DFT results

According to PET-OMat-S (machine-learned potential), BiCaIn$_2$ in C2/m has an average volume per atom of 29.0 Å3/atom.
At the r2SCAN meta-GGA level, La3YS6 in P3m1 shows a formation energy per atom of -2.43 eV per atom.
At the DFT (PBEsol) level, Al$_6$Fe$_2$Mn$_3$Ni in Cmmm shows a MnFeAl$_2$–MnNiAl$_2$ mixing energy (P4/mmm endmembers as reference) of -14.78 meV per atom, a Poisson's ratio (Voigt–Reuss–Hill average) of 0.227, a polycrystalline longitudinal sound velocity of 7.416 km s⁻¹, a v$_t$ (polycrystal) of 4.407 km s⁻¹ and a θ$_D$ from elastic constants of 634.5 K.
According to r2SCAN meta-GGA, GaMgSrZn$_2$ in Imm2 has an average volume per atom of 21.9 Å3/atom.
According to MACE-MPA-0 (machine-learned potential), Co$_6$NiPt$_2$Ti$_3$ in C2/m has an average volume per atom of 12.6 Å3/atom.
According to HSE06 hybrid DFT, C$_3$HfNbTa in P-3m1 has an average volume per atom of 11.5 Å3/atom.
According to MACE-MPA-0 (machine-learned potential), Al$_5$CoPt in Cm has a formation energy per atom of -0.37 eV per atom.
At the r2SCAN meta-GGA level, InOSr$_3$ in Pm-3m shows a cell parameter a of 5.207 Å, a calculated density of 4.630 g/cm³ and a ⟨d$_{NN}$⟩ of 2.819 Å.